First-principles data

We ran HSEsol on CsLaTe2 (11-20) [R-3m] (7.0 Å film) and found that its calculated energy band gap is 1.79 eV.

We ran MS-B86bl on AgAlCu5Pt (11-20) [R3m] (10.4 Å film) and found that its calculated energy band gap is 0.00 eV.

We ran HSE06 hybrid DFT on Hf2Se3 (010) [C2/c] (5.6 Å film) and found that its calculated energy band gap is 0.00 eV.

We ran HSE06 hybrid DFT on CrMo [Fd-3m] and found that its calculated energy band gap is 0.00 eV.

We ran HSEsol on Cs3Ag2Cl3Br2 [I4/mmm] and found that its calculated energy band gap is 2.87 eV.

We ran DFT (PBEsol) on Ge3La2Pt2Si [Amm2] and found that its calculated energy band gap is 0.00 eV.

We ran DFT (PBEsol) on Co3V (311) [Pm-3m] (6.3 Å film) (remark: doubtful) and found that its calculated energy band gap is 0.00 eV.

We ran HSE06 hybrid DFT on PtSi2Ti2 (100) [P4/mbm] (9.3 Å film) and found that its calculated energy band gap is 0.00 eV.

When Al4InP4Sb [Imm2] is calculated with evGW0@PBEsol, the calculated energy band gap is 0.66 eV.

We ran HISS+SOC on Cu2MgSe4Sn [Pmn21] and found that its calculated energy band gap is 1.39 eV.

When GaInSb2 [Pmn21] is calculated with HSE06 hybrid DFT, the calculated energy band gap is 0.39 eV. In experiments on Ga0.5In0.5Sb (alloy, F-43m), the band gap is 0.34 eV.

We ran HSE06 hybrid DFT on chromous bromide (001) [P42/mnm] (5.6 Å film) and found that its calculated energy band gap is 1.47 eV.

When CoNi2Sn4 (001) [C2/m] (10.0 Å film) is calculated with HSE06 hybrid DFT, the calculated energy band gap is 0.00 eV.

We ran v2-sregTM on Au2Ca4Sr [P21/m] and found that its calculated energy band gap is 0.00 eV.

When the (100) surface of Zr2TiN [Immm] (8.2 Å film) is calculated with DFT (PBEsol), the calculated energy band gap is 0.00 eV.

We ran PBE0 on AuBr4IK2 [C2/m] and found that its calculated energy band gap is 1.64 eV.